Within DFT-r2SCAN, a film, in (11-20) orientation, of Mg2YAs2 (film thickness ~11 Å, plane indexed on the ordered lattice) is found to have a computed band gap of 0.00 eV. Neutral antisite calcium on the magnesium sublattice in Ca2Mg6Y (No. 191) (relative to the pure elements, supercell of 27 atoms) was studied in DFT-HSE06 (remark: doubtful: it includes the strain energy of another functional's geometry), where its formation energy equals 0.61 eV.